vdW-DF-C09 gives 1T-PdSe2 an electronic density of states near the Fermi level (within about 0.2 eV) of 0.428 states/eV per atom and a Fermi velocity averaged over the Fermi surface of 5.713 10⁵ m/s.

r2SCAN gives LaYPt2 (space group Amm2) an electronic density of states near the Fermi level (within about 0.2 eV) of 0.651 states/eV per atom, a Fermi velocity averaged over the Fermi surface of 4.904 10⁵ m/s, a Drude plasma energy ħω_p averaged over directions of 4.564 eV and a direction-averaged ρλ of 13.61 10⁻¹⁶ Ω m².

rev-vdW-DF2 predicts that SiSTe (space group R-3m) has an electronic density of states near the Fermi level (within about 0.2 eV) of 0.362 states/eV per atom.

LDA predicts that LaPtAsO (space group P4/nmm) has an electronic density of states near the Fermi level (within about 0.2 eV) of 0.407 states/eV per atom.

r2SCAN gives Nb5Ru (space group Cmmm) an electronic density of states near the Fermi level (within about 0.2 eV) of 0.733 states/eV per atom.

AM05 gives Ti3Ge4Si2 (space group C222) an electronic density of states near the Fermi level (within about 0.2 eV) of 0.436 states/eV per atom.

BEEF-vdW gives HfPd (space group Cmcm) an electronic density of states near the Fermi level (within about 0.2 eV) of 0.774 states/eV per atom and a Fermi velocity averaged over the Fermi surface of 2.788 10⁵ m/s.

PBEsol predicts that BaGeO (space group R-3m) has an electronic density of states near the Fermi level (within about 0.2 eV) of 0.391 states/eV per atom, a shear modulus (VRH average) of 13.04 GPa, an E_Hill of 33.73 GPa, an elastic constant C11 of 84.40 GPa, an elastic constant C12 of 44.49 GPa and an elastic constant C13 of 6.96 GPa.

PBEsol gives Hf2CoN (space group Cmcm) an electronic density of states near the Fermi level (within about 0.2 eV) of 0.702 states/eV per atom.

OFR2 predicts that MgYPtGe2 (space group I-4m2) has an electronic density of states near the Fermi level (within about 0.2 eV) of 0.205 states/eV per atom.

HSE06 predicts that La2Cu2GeSn (space group P-6m2) (remark: doubtful: the average over energy may be far from the value at the Fermi level itself, and can even change the other way) has an electronic density of states near the Fermi level (within about 0.2 eV) of 0.210 states/eV per atom.

HSE06 gives Pd2B (space group Pnnm) an electronic density of states near the Fermi level (within about 0.2 eV) of 0.210 states/eV per atom.

PBEsol+SOC predicts that TaNbMoPd (space group F-43m) has an electronic density of states near the Fermi level (within about 0.2 eV) of 1.122 states/eV per atom.

LDA gives Ti3RuAl3Sn2 (space group P-62m) an electronic density of states near the Fermi level (within about 0.2 eV) of 0.763 states/eV per atom.

HSE06 predicts that PdZn2 (space group Fm-3m) has an electronic density of states near the Fermi level (within about 0.2 eV) of 0.268 states/eV per atom and a Fermi velocity averaged over the Fermi surface of 12.70 10⁵ m/s.

PBEsol predicts that Mo3Bi (space group Pm-3n) (remark: doubtful) has an electronic density of states near the Fermi level (within about 0.2 eV) of 0.801 states/eV per atom.